Computed values

| Crystal | Case | Functional | Remark | Energy of dissociation at 0 K [eV] |
|---|---|---|---|---|
| gas-phase dissociation ZnCl(hmds)⁺ → Zn(hmds)⁺ + Cl | hmds: bis(trimethylsilyl)amido | ωB97M-V//ωB97X-D3(BJ) | not checked against measurements | 3.64 |
| the gas-phase dissociation In(OH2)⁺ → In⁺ + H2O | - | ωB97M-V//ωB97X-D3(BJ) | not checked against measurements | 0.86 |
| gas-phase dissociation Ru(allyl)(CO)3⁻ → Ru(CO)3⁻ + allyl | - | ωB97M-V//ωB97X-D3(BJ) | not checked against measurements; far from the other functionals | 3.01 |
| gas-phase dissociation AlPhCl⁻ → AlPh⁻ + Cl | - | ωB97M-V//ωB97X-D3(BJ) | not checked against measurements | 5.22 |
| gas-phase dissociation SiMe2(iPr)⁺ → SiMe2 + iPr⁺ | - | ωB97M-V//ωB97X-D3(BJ) | not checked against measurements | 3.52 |
| gas-phase dissociation SiH2(NCMe)⁻ (in loosely held pieces) → SiH2⁻ + MeCN | NCMe: acetonitrile | ωB97M-V//ωB97X-D3(BJ) | not checked against measurements | 0.46 |
| gas-phase dissociation Se(SiMe3)F⁺ → Se(SiMe3)⁺ + F | - | ωB97M-V//ωB97X-D3(BJ) | not checked against measurements | 3.28 |
| reaction SiCl2(NH3)⁺(g) → SiCl2⁺(g) + NH3(g) | - | ωB97M-V//ωB97X-D3(BJ) | not checked against measurements | 2.60 |
| the gas-phase dissociation Rh(allyl)(CO)2⁻ → Rh(CO)2⁻ + allyl | - | ωB97M-V//ωB97X-D3(BJ) | not checked against measurements | 1.71 |
| the gas-phase dissociation ZrCl3(OiPr)⁻ → ZrCl2(OiPr) + Cl⁻ | - | ωB97M-V//ωB97X-D3(BJ) | not checked against measurements | 2.43 |
| the gas-phase dissociation AlMe(NiPr2)⁺ → Al(NiPr2)⁺ + CH3 | - | ωB97M-V//ωB97X-D3(BJ) | not checked against measurements | 3.66 |
| gas-phase dissociation Se(SiMe3)⁻ → Se + SiMe3⁻ | - | ωB97M-V//ωB97X-D3(BJ) | not checked against measurements | 4.97 |
| gas-phase dissociation PhNHMe⁺ → C7H8N (SMILES C[N]c1ccccc1) + H⁺ | parent molecule: N-methylaniline | ωB97M-V//ωB97X-D3(BJ) | not checked against measurements | 9.92 |
| gas-phase dissociation SiMe3(dmae)⁺ → SiMe3 + dmae⁺ (rearranged) | dmae: 2-dimethylaminoethoxo | ωB97M-V//ωB97X-D3(BJ) | not checked against measurements | 2.58 |
| the gas-phase dissociation InCl(OMe)⁺ → In(OMe) + Cl⁺ | - | ωB97M-V//ωB97X-D3(BJ) | not checked against measurements | 7.23 |
| the gas-phase dissociation In(iPr)2⁺ → In(iPr)⁺ + iPr | - | ωB97M-V//ωB97X-D3(BJ) | not checked against measurements | 1.82 |
| dissociation of gaseous GaFI2⁺ into GaFI and I⁺ | - | ωB97M-V//ωB97X-D3(BJ) | not checked against measurements | 3.16 |
| the gas-phase dissociation ZnMe(CH2SiMe3)⁺ → Zn(CH2SiMe3)⁺ + CH3 | - | ωB97M-V//ωB97X-D3(BJ) | not checked against measurements | 1.65 |
| gas-phase dissociation PCl2(NHMe)⁺ → PCl(NHMe)⁺ + Cl | - | ωB97M-V//ωB97X-D3(BJ) | not checked against measurements | 1.50 |
| the gas-phase dissociation Ru(MeCp)H⁺ → RuH + MeCp⁺ | - | ωB97M-V//ωB97X-D3(BJ) | not checked against measurements; a ground state's spin is unsure | 4.78 |
| dissociation of gaseous SiF2I⁺ into SiF2 and I⁺ | - | ωB97M-V//ωB97X-D3(BJ) | not checked against measurements | 3.19 |
| gas-phase dissociation GeH3(OiPr)⁺ → GeH3 + OiPr⁺ (rearranged) | - | ωB97M-V//ωB97X-D3(BJ) | not checked against measurements | 0.06 |
| the gas-phase dissociation Hf(NMe2)(OH)⁺ → Hf(NMe2)⁺ + OH | - | ωB97M-V//ωB97X-D3(BJ) | not checked against measurements | 5.34 |
| loss of neutral SiH3O from HfCl3(OSiH3)⁻ to form HfCl3⁻ in the gas phase | - | ωB97M-V//ωB97X-D3(BJ) | not checked against measurements | 5.61 |
| gas-phase dissociation Mo(NtBu)F2⁺ → MoF2⁺ + NtBu | - | ωB97M-V//ωB97X-D3(BJ) | not checked against measurements | 5.52 |
| gas-phase dissociation HfF4(OMe2)⁻ → HfF4⁻ + Me2O | - | ωB97M-V//ωB97X-D3(BJ) | not checked against measurements; the ion is at best metastable; a dipole-bound anion wouldn't show in this basis | 0.20 |
| the gas-phase dissociation SiI(OMe)2⁺ → SiI(OMe) + OCH3⁺ (rearranged) | - | ωB97M-V//ωB97X-D3(BJ) | not checked against measurements | 3.47 |
| gas-phase fragmentation of the SnH2⁻ anion to SnH⁻ and atomic hydrogen | - | ωB97M-V//ωB97X-D3(BJ) | not checked against measurements | 2.64 |
| gas-phase dissociation MoCl5(OH)⁺ (rearranged) → MoCl5 + OH⁺ | - | ωB97M-V//ωB97X-D3(BJ) | not checked against measurements | 5.94 |
| gas-phase dissociation ZrCl(NMe2)2⁺ → ZrCl(NMe2) + NMe2⁺ | - | ωB97M-V//ωB97X-D3(BJ) | not checked against measurements; a ground state's spin is unsure; the ion is taken intact, though it has a lower isomer | 6.92 |
| the gas-phase dissociation GeF4(thf)⁻ (in loosely held pieces) → GeF3(thf) + F⁻ | thf: tetrahydrofuran | ωB97M-V//ωB97X-D3(BJ) | not checked against measurements | 3.15 |
| MoH2F3 + F⁺ dissociation channel of the isolated, rearranged MoH2F4⁺ ion | - | ωB97M-V//ωB97X-D3(BJ) | not checked against measurements | 12.83 |